First-principles data

Calculations on intermetallic La2NiBi6 (No. 115) with PBEsol yield a K_0 of 58 GPa.